[HSE06+D3] Ga2Si4O11 (P-1), on the lattice of Al2Si4O11: average nearest-neighbor distance = 1.630 Å, mean bond length between the Ga site and its 5 nearest neighbours = 1.881 Å
[r2SCAN meta-GGA] CuAg2NbS3Te (Cc): volume per atom = 26 Å³ per atom
[OFR2] C5 Si2 Ta2 Ti1 (P3m1), P3m1 chemical order, 40% hetero-pairs: DOS within ~0.4 eV of E_F = 0.249 states/eV per atom
[HSE06 hybrid DFT] Au1 Cu1 Pd2 Zn1 (Cmcm), fixed Pd2AgAuZn cell: DOS within ~0.2 eV of E_F = 0.234 states/eV per atom
[DFT (PBEsol)] Hf1 Se1 Sn1 Te3 (Pm): DOS within ~0.2 eV of E_F = 0.288 states/eV per atom
[MACE-MPA-0 (machine-learned potential)] Cr2TaMoC4 (Pmm2), -1.5% uniaxial strain along [010]: energy difference ΔE with respect to the unstrained lattice = 3.345 meV atom⁻¹, σ_uniaxial (tensile > 0) = -7.360 GPa
[DFT (PBEsol)] Cd5 Hf1 Sc4 (P4/mmm): volume per atom = 21 Å³ per atom
[r2SCAN+D3(BJ)] Pd1 S6 Ta2 (C2/m): DOS within ~0.2 eV of E_F = 0.090 states/eV per atom